Within the study of adsorption in BEEF-vdW (on RPBE's structures), Fe5 Si3(0001) (P6<sub>3</sub>/mcm, hexagonal) is found to have a spread of the adsorption energy of H over BEEF-vdW's ensemble of 0.08 eV, a spread of the adsorption energy of N over BEEF-vdW's ensemble of 0.23 eV and a spread of the adsorption energy of H less that of N over BEEF-vdW's ensemble of 0.21 eV. As3 In1 Y3(001) (P4/nmm, tetragonal) (slab: large) was studied in the study of adsorption in BEEF-vdW (on RPBE's structures), where its spread of the adsorption energy of H over BEEF-vdW's ensemble equals 0.08 eV, its spread of the adsorption energy of CO over BEEF-vdW's ensemble equals 0.13 eV and its spread of the adsorption energy of H less that of CO over BEEF-vdW's ensemble equals 0.09 eV.